crystal	space group	case	functional	remark	result
CHCHCH* → C2H2* + CH* over the Si-terminated (011) facet of PtSi (b < a < c)	-	-	r²SCAN+rVV10//rev-vdW-DF2	the same calculation in rev-vdW-DF2 missed its lab check; the surface itself rearranges	activation energy (E_a) relative to the adsorbed reactant state 2.62 eV
TS1 for Si–Ge cleavage by HF in the SiGe cluster model Si(GeH3)F2-GeH3 in aqueous solution	-	3 further explicit waters, etchant at 1 mol/L, associative path; at this point: Si-F forms and H transfer	ωB97M-V/SMD//B3LYP-D4	-	Wiberg bond index of the Si–Ge bond to the leaving group 0.94; intrinsic atomic orbital partial charge on the central silicon atom 1.21 e; leaving-germanium IAO charge 0.20 e; Wiberg bond order of the Si–F bond being formed 0.14
zinc-blende Ge0.5Si0.5	-	Mg-for-Ge substitution, ordered structure, neutral charge state, 2 unpaired electrons, defect concentration 1×10²⁰ cm⁻³	HSE06 (partly with r²SCAN force constants) + T-matrix and Boltzmann transport	the same calculation in r2SCAN missed its lab check; leaves out scattering by the defect's spin or reorientation; the change in the bonds probably reaches beyond the atoms calculated; rough, as its electronic state depends on the k-points; the real, disordered material conducts heat much less well	κ_L (300 K, defect mass perturbation only) 94.3 W/m-K; LTC at 300 K with the defect modelled solely by changes in interatomic force constants 42.0 W/m-K
Al(N(CH3)2)2(dmap) adsorbed on Al/Ni-terminated NiAl(110)	-	dmap: 1-dimethylamino-2-propoxide	rev-vdW-DF2	-	smallest bond length between Al of the adsorbate and Ni of the surface 2.36 Å; shortest Al_ads–Al_surf distance 2.88 Å; smallest bond length between N of the adsorbate and Al of the surface 2.07 Å; longest intra-adsorbate C-C bond length 1.54 Å; intra-adsorbate Al–O bond length 1.75 Å; intra-adsorbate C–O bond length 1.41 Å
single Rh atom on Te-deficient freestanding monolayer 1H-MoTe2, one Te atom removed from the top surface	-	-	r²SCAN+rVV10	not checked against measurements; from below, a trap on the path costs more to leave	ΔE‡ for downward passage through the sheet, relative to the landing site on the upper face 2.62 eV; E_b(bottom→top) through the sheet, referenced to the landing site 0.40 eV
gas-phase reaction GeCl3(NHtBu) → GeCl3 + NHtBu	-	-	PBE0-D3(BJ)	-	d(Ge-N) to the leaving ligand in the reactant 1.790 Å; sum of Wiberg-Mayer bond orders to the leaving ligand 0.93; inverse compliance constant of the breaking bond 357 N/m; q_Bader(LG), reactant (LG = leaving group) -0.43 e; unrelaxed electronic dissociation energy 334 kJ/mol
Al(CH3)2* + CoCl2* → Al(CH3)2Cl* + CoCl* on CoAl(110) (Al/Co termination)	-	-	RPBE//rev-vdW-DF2	the saddle has no imaginary mode on a rigid slab; close to its periodic image, so may depend on the cell's size; a lower path, on which other bonds change too, may exist; the barrier may be too low, as DFT didn't follow the whole path	activation energy relative to the separately adsorbed reactants 0.42 eV
β-Si3N4(0001) with 6.0 NH2 and 6.0 NH per nm²	-	etch step (*N)2(*NH)SiH + HF(g) + H2O(g) → (*N)2SiHF···*NH2 + H2O(g) (HF adding across the Si-N back bond (to *NH), with H2O as the proton's relay), 1.50 nm² cell	rev-vdW-DF2//r²SCAN+rVV10	r2SCAN+rVV10 missed its lab check on barriers	activation energy E_a with respect to the adsorbed reactant state 0.77 eV; ΔE_TS vs. isolated reactants -0.30 eV; reverse activation barrier with respect to the adsorbed final state 0.34 eV; effective activation energy E_a,eff (largest rise from any state to any subsequent state, desorption included) 1.04 eV
amorphous 1:3:6 indium-gallium-zinc oxide	-	Zn atom (with a share of the trapped electrons; neighbours O at 2.02, 2.05 and 2.07 Å; nearest metal Zn at 2.51 Å; 5.13 Å from the defect) at interstitial H (charge -1; as a hydroxyl; nearest metals Zn at 2.5 Å, Zn at 2.6 Å, Zn at 2.7 Å, Ga at 2.8 Å and Ga at 2.8 Å)	r2SCAN meta-GGA	such values missed their lab check; a learned potential made the glass; metals trap two of the electrons, and in HSE06 such forms are almost never as stable as charge +1	⁶⁷Zn C_Q 17.6 MHz; quadrupole asymmetry parameter η 0.56
tungstenite (WS2)	P63/mmc, No. 194	B-for-W substitution	HSE06 hybrid DFT	-	nearest-neighbour B–S distance, charge state 0 1.89 Å; magnitude of the B displacement from its lattice site for defect charge 0 0.89 Å; nearest-neighbour B–S distance, charge state -1 1.89 Å; magnitude of the B displacement from its lattice site for defect charge -1 0.87 Å
single silicon atom adsorbed on the Si/V-terminated (11-20) facet of VSi2 in the C40 structure	-	non-reconstructed surface, lowest-γ termination	RPBE	the same calculation in r2SCAN missed its lab check on pure metals' adatoms; uses lower magnetic states in which it wasn't relaxed; this ideal face wouldn't be stable in equilibrium	migration barrier along [001] 1.34 eV; diffusion barrier E_m perpendicular to [001] 0.93 eV
V_O with H and F added, near the amorphous HfO2/amorphous InGa3Zn2O8 interface	-	0.7 angstroms inside the InGa3Zn2O8 (amorphous) from interface 1	HSE06 hybrid DFT	one site in one model; the passivant doesn't stay bonded at the defect	net magnetic moment (spin only) in charge state 0 0.00 μ_B
reaction ScCp2Cl(g) + 2 [Al(N(CH3)2)3]2(g) → Al3Sc(s) + AlCl(g) + 12 CH3NCH2(g) + 5 C2H2(g) + 6 H2(g)	-	-	rev-vdW-DF2	this method missed its lab check, putting depositions too far uphill	ZPE-uncorrected reaction energy (electronic energies only) 34.52 eV; free energy change of the reaction at 200 °C, 1 bar of each gas 15.82 eV; free energy change of the reaction at 300 °C, 1 bar of each gas 12.50 eV; free energy change of the reaction at 400 °C, 1 bar of each gas 9.17 eV
lone Cu adatom on an Al-doped Cu(111) surface (1/4 of top-layer sites substituted)	-	-	transition-state theory on RPBE with r²SCAN+rVV10's prefactor	not checked against measurements; the added element's arrangement is assumed	surface-diffusion hop rate per path, lowest-barrier direction, 25 °C 8.1e+10 s⁻¹
substitutional F on the O site in amorphous In-Ga-O (In:Ga = 1:1)	-	O site, first coordination shell in the undefected structure: 2 Ga (1.88, 1.93 Å) + 1 In (2.17 Å)	HISS	a learned potential made the glass; not checked against measurements; one site in one model; includes a lasting rearrangement of the glass	O-vacancy filling reaction energy vs. ½F2 (q_empty = 0, q_filled = +1, E_F at CBM, favorable below zero) -5.13 eV; O-vacancy filling reaction energy vs. ½F2 (q_empty = +2, q_filled = +1, E_F at CBM, favorable below zero) -5.04 eV
reaction RuH2(PF3)4(g) + SiH3N(CH3)2(g) → RuSi(s) + 4 PF3(g) + CH3NCH2(g) + 3 H2(g)	-	-	CCSD(T) with measured sublimation enthalpies and rev-vdW-DF2's formation energy of the solid	-	Δ_rH(298 K) 2.19 eV